First-principles data

## Ca4ZrCr3O12 (Cmmm)
r²SCAN results
total magnetic moment per atom: 0.30 μB/atom

## MnCdO2 (R-3m), at 5 GPa
r²SCAN results
total magnetic moment per atom: 1.25 μB/atom

## MnS (P6_3/mmc)
GGA-PBE results
total magnetic moment per atom: 0.00 μB/atom

## CrNaP2S7 (C2), +1.2% biaxial strain in the (001) plane
PBE0 results
total magnetic moment per atom: 0.27 μB/atom

## K2B4MnO9 (C2)
PBE+U results
total magnetic moment per atom: 0.19 μB/atom

## yavapaiite-type MoBaP2O8, +1.6% biaxial strain in the (001) plane
GGA-PBE results
total magnetic moment per atom: 0.17 μB/atom

## Fe5GeSi2 (Pbam)
GGA-PBE results
total magnetic moment per atom: 0.57 μB/atom

## FeBaC2O6 (R-3c)
PBE+U results
total magnetic moment per atom: 0.40 μB/atom

## Fe3Ir2Co3Ga2 (P4mm)
RPBE results
total magnetic moment per atom: 1.43 μB/atom

## MnSi2 (I4/mmm)
r²SCAN results
total magnetic moment per atom: 0.32 μB/atom

## CrPCl, two-dimensional structure
HSEsol results
total magnetic moment per atom: 0.67 μB/atom

## bracewellite (HCrO2)
GGA-PBE results
total magnetic moment per atom: 0.75 μB/atom

## Co3Fe (Cmmm), +2.25% uniaxial strain along [001], other dimensions held
BLYP results
total magnetic moment per atom: 1.87 μB/atom

## MoTiLi2O4 (P-6m2)
GGA-PBEsol results
remark: doubtful
total magnetic moment per atom: 0.07 μB/atom

## Cu2MnNiF7 (Imma)
r²SCAN results
total magnetic moment per atom: 0.67 μB/atom

## BiTb2O2 (I4/mmm), +3% biaxial strain in the (100) plane
GGA-PBE results
total magnetic moment per atom: 2.37 μB/atom

## FeNiBi2 (Cmmm)
LDA results
total magnetic moment per atom: 0.61 μB/atom

## cubic VPbO3 (Pm-3m)
r2SCAN+rVV10 results
remark: doubtful
total magnetic moment per atom: 0.20 μB/atom

## SnZnCo2 (P4/mmm), spins ferromagnetic
GGA-PBE results
total magnetic moment per atom: 0.14 μB/atom

## VMnCa2O6 (P4/mmm)
GGA-PBEsol results
total magnetic moment per atom: 0.28 μB/atom

## AlFe3O6 (R3)
r2SCAN+rVV10 results
total magnetic moment per atom: 0.50 μB/atom

## RuTiSr2O6 (I4/m), +1.5% uniaxial strain along [001]
GGA-PBE results
total magnetic moment per atom: 0.20 μB/atom

## FeMnNb2 (P4/mmm), on the lattice of V2MnFe
LDA results
total magnetic moment per atom: 0.00 μB/atom

## NiPd (R-3m), +1.5% biaxial strain in the (0001) plane, other dimensions held
GGA-PBE results
total magnetic moment per atom: 0.54 μB/atom

## TiSTe (P-6m2)
PBE+D3(BJ) results
total magnetic moment per atom: 0.04 μB/atom

## Ni9Fe2Mn (P4/mmm), -0.5% biaxial strain in the (001) plane
GGA-PBEsol results
total magnetic moment per atom: 1.18 μB/atom

## NaMnS2O8 (P321)
PBE+U results
total magnetic moment per atom: 0.33 μB/atom

## ZrTi3CrN5 (I4mm), -2.4% biaxial strain in the (001) plane, other dimensions held
r2SCAN+rVV10 results
total magnetic moment per atom: 0.23 μB/atom

## NiBr2, sheet
SCAN results
total magnetic moment per atom: 0.67 μB/atom

## KEuAg2As2 (P-3m1)
r²SCAN results
total magnetic moment per atom: 1.05 μB/atom

## MnRb3F6 (I4/mmm)
PBE+U results
total magnetic moment per atom: 0.40 μB/atom

## CoGa2O4 (Fd-3m), -1% uniaxial strain along [110]
revPBE results
total magnetic moment per atom: 0.00 μB/atom